crystal & case & theory & remark & result \\
\hline
aqueous [Co(O2)(H2O)5]⁺ & octahedral, quintet, ligand bound by 1 O; ligand, in any protonation state: peroxide & B3LYP-D4/C-PCM with 12 explicit outer waters & a ligand is largely a radical, so the oxidation state is only formal & average Co–O bond distance to the ligand 2.106 Å; mean Co–O(H2O) bond length 2.133 Å; number of solute–H···OH₂ hydrogen bonds to the outer waters 8; number of hydrogen bonds accepted from outer-sphere water molecules 2 \\
[Co(HO2)(H2O2)(O2)(H2O)3]⁰(aq) & octahedral, quintet, ligand bound by 2 O and 1 OH, protonated at O ×2 and coordinated O; ligand, in any protonation state: peroxide & B3LYP-D4/C-PCM with 12 explicit outer waters & a ligand is largely a radical, so the oxidation state is only formal & average Co–O bond distance to the ligand 2.037 Å; mean bond length from Co to the ligand's OH 2.327 Å; mean Co–O(H2O) bond length 2.156 Å; number of solute–H···OH₂ hydrogen bonds to the outer waters 6; number of hydrogen bonds accepted from outer-sphere water molecules 6 \\